DFT results

According to GGA-PBEsol, a Ti_Si center in β-Si3N4 in No. 176 (neutral charge state) (remark: its small supercell probably lowers the symmetry) has a distance from Ti to N (the 3 nearest N) of 1.88 Å, a stretching force constant between Ti and N (the 3 nearest N) of 16.7 eV/Å², a distance from Ti to N (the 4th nearest N) of 1.89 Å and a stretching force constant between Ti and N (the 4th nearest N) of 15.5 eV/Å².
According to ωB97M-V//ωB97X-D3(BJ), the gas-phase dissociation SiH3(NEtMe)⁺ → SiH3 + NEtMe⁺ (rearranged) (remark: not checked against measurements) has a dissociation energy at 0 K of 1.04 eV.
According to PBE0-D3(BJ)//ωB97X-D3(BJ), gaseous BH2(SMe) (name: (methanethiolato)borane) (remark: not checked against measurements) has a vertical ionization energy of 10.07 eV and an adiabatic ionization energy of 9.59 eV.
At the LAK on r2SCAN geometries level, an O atom (bonded to 2 In and 2 Zn; 3.51 Å from the defect) at interstitial H (charge -1; as a hydroxyl; nearest metals Ga at 2.4 Å, Ga at 2.5 Å, In at 2.6 Å, Zn at 3.0 Å and In at 3.1 Å) in amorphous multicomponent oxide with In, Ga and Zn cations in a mole ratio of 5:1:3 (remark: such values missed their lab check; a learned potential made the glass; it may ionize in a larger cell; metals trap two of the electrons, and in HSE06 such forms are almost never as stable as charge +1; includes a lasting rearrangement of the glass) shows a quadrupole coupling C_Q of ¹⁷O of 3.60 MHz.
At the ωB97M-V//ωB97X-D3(BJ) level, the gas-phase ion-pair formation e⁻ + MgMe(NH2) → Mg(NH2)⁺ + CH3⁻ + e⁻ (remark: not checked against measurements) shows a thermochemical threshold energy at 0 K of 9.79 eV.
At the harmonic transition-state theory on RPBE//rev-vdW-DF2 level, *CNH2 → *CNH + *H on the Al/Ir-terminated IrAl(110) facet shows a log10 of the forward rate constant in s⁻¹ (200 °C) of 0.4, a log10 of the forward rate constant in s⁻¹ (300 °C) of 2.6, a log10 of the forward rate constant in s⁻¹ (400 °C) of 4.1 and a log10 of the backward rate constant in s⁻¹ (300 °C, per site at unit coverages) of -1.9.
According to HSE, Ni_W defect in a free-standing 2H-WSe2 monolayer (remark: a hybrid suits the metal reservoir poorly; not checked against measurements) has a formation energy when neutral (from fcc Ni and bcc W) of 3.68 eV.
At the r2SCAN+rVV10 level, the reaction Si-CH3 + HF → Si-F + CH4 of one molecule with one Si-CH3 bond in Si40C44H60 model of a-SiC:H at 42 at% H (at one 1.88 Å bond picked as typical, with the attacked Si bonded to 1 H and 3 C, and the leaving C to 3 H and 1 Si at angles of 109°, 111° and 115° to the bond, in the product) (remark: the glass is a bond-switching model) shows a distance from the attacked Si to the molecule's F of 1.63 Å.
At the rev-vdW-DF2//r2SCAN+rVV10 level, the reaction O-H* + InMe3 → O-InMe2* + CH4 (first ligand exchange) on bixbyite-structure In2O3(111) surface hydroxylated with 3.4 bridge-bonded OH per nm² (1.78 nm² surface cell) (remark: not checked against measurements) shows an adsorption energy before reaction (negative if bound) of -1.18 eV, a reaction energy (from the separated reactants to the separated products) of -1.20 eV, a reaction energy (from the separated reactants to the separated products, at the best site found) of -1.93 eV, a reaction energy (from the separated reactants to the adsorbed products, before desorption) of -1.41 eV and a desorption energy of the gaseous product of 0.22 eV.
According to collision-limit rate theory on ωB97M-V//ωB97X-D3(BJ), the exchange reaction TiBr4(g) + AlI3(g) → TiBr3I(g) + AlBrI2(g) (remark: not checked against measurements; no saddle was found, and the real rate may be far lower) has a log10 of an upper bound on the rate constant in cm³ molecule⁻¹ s⁻¹ (100 °C, high-pressure limit) of -9.9, a log10 of an upper bound on the rate constant in cm³ molecule⁻¹ s⁻¹ (200 °C, high-pressure limit) of -9.8, a log10 of an upper bound on the rate constant in cm³ molecule⁻¹ s⁻¹ (300 °C, high-pressure limit) of -9.8 and a log10 of an upper bound on the rate constant in cm³ molecule⁻¹ s⁻¹ (400 °C, high-pressure limit) of -9.7.
At the r²SCAN level, an In atom (bonded to 5 O; to 6 O without the defect; 2.46 Å from the defect) at an O vacancy (charge +2; the missing O was bonded to 4 In; nearest metals In at 2.3 Å, In at 2.3 Å, In at 2.3 Å, In at 2.5 Å and In at 3.3 Å) in amorphous In-Zn mixed oxide with a molar In-to-Zn ratio of 1:1 (remark: not checked against measurements; a learned potential made the glass; the structure isn't a minimum in HSE06; includes a lasting rearrangement of the glass; without the cell's charged background, about 0.2 eV higher per unit of positive charge; with the core hole its sign may differ) shows an initial-state In 1s binding-energy shift (relative to its element's mean in the defect-free film) of -0.06 eV and an initial-state In 1s binding-energy shift (relative to the same atom without the defect) of 0.21 eV.
According to r2SCAN+rVV10, HfO2(-111) (monoclinic, initially bare) after O → S substitution at 3.1 nm⁻² (1.31 nm² surface cell) (remark: from a provisional projection) has a mean S-Hf ICOHP (added S bonded to 3 Hf) of -3.86 eV and a mean S-Hf bond order ICOBI (added S bonded to 3 Hf) of 0.66.